Simulation summary

Task: estimate the DFT-PBEsol result for the band of the Si-O stretch of OH bonded to Si (one mode per cell) at the reacting site after the step O-H* + GaMe3 → O-GaMe2* + CH4 on hydroxylated α-cristobalite SiO2(101) (single silanols, 4.9 OH/nm²) (computational cell 1.6 nm² in area) (remark: not checked against measurements; the product may have lower forms).
Answer: infrared intensity (per cell, field normal to the surface) 45 km/mol